Computed values

Au1 Rh1 Sr6 (C2/m) by r2SCAN+rVV10 -> nearest neighbours (Sr–Rh) 2.93 Å, nearest neighbours (Sr–Au) 3.09 Å
C16H12MnN2O4 (P-1) by r2SCAN+rVV10 -> nearest neighbours (H–C) 1.08 Å, nearest neighbours (C–O) 1.26 Å, nearest neighbours (C–C) 1.34 Å, nearest neighbours (N–C) 1.34 Å, nearest neighbours (Mn–O) 2.10 Å
Mg1 O4 Ti2 (I41/a) by r2SCAN+U -> nearest neighbours (Mg–O) 1.99 Å, nearest neighbours (Ti–O) 2.00 Å
vanadium disulfide (VS2) (P63mc) by r2SCAN+rVV10 -> nearest neighbours (V–S) 2.35 Å
chalcopyrite BeGeP2 by r²SCAN -> nearest neighbours (Be–P) 2.17 Å, nearest neighbours (Ge–P) 2.33 Å
sanbornite (barium disilicate) by r²SCAN -> nearest neighbours (Si–O) 1.58 Å, nearest neighbours (Ba–O) 2.73 Å
Cu2ZrF8 (I222) by r²SCAN -> nearest neighbours (Cu–F) 1.89 Å, nearest neighbours (Zr–F) 2.12 Å
Sc5Ge2Te2 (Cmce) by r²SCAN -> nearest neighbours (Sc–Ge) 2.74 Å, nearest neighbours (Sc–Te) 2.94 Å
ZrTe (P4/nmm) by r2SCAN+rVV10 -> nearest neighbours (Zr–Te) 2.94 Å
orthorhombic Sb2Se3 (Pnma) by r2SCAN+rVV10 -> nearest neighbours (Sb–Se) 2.60 Å
Te3 V2 (C2/m) by r2SCAN+rVV10 -> nearest neighbours (V–Te) 2.69 Å, nearest neighbours (V–V) 2.69 Å
NiBi2 (P-3m1) by r2SCAN+rVV10 -> nearest neighbours (Ni–Bi) 2.63 Å
As1 La1 N1 Ni2 (Cmcm) by r²SCAN -> nearest neighbours (Ni–N) 1.96 Å, nearest neighbours (Ni–As) 2.38 Å, nearest neighbours (La–N) 2.57 Å
Hf1 Pa1 Se4 (C2/m) by r2SCAN+rVV10 -> nearest neighbours (Hf–Se) 2.67 Å, nearest neighbours (Pa–Se) 2.85 Å
EuGa2I6 (R3) by r2SCAN+rVV10 -> nearest neighbours (Ga–Ga) 2.39 Å, nearest neighbours (Ga–I) 2.61 Å, nearest neighbours (Eu–I) 3.27 Å
Au2 O10 Se3 (Cmc21) by r2SCAN+rVV10 -> nearest neighbours (Se–O) 1.61 Å, nearest neighbours (Au–O) 1.98 Å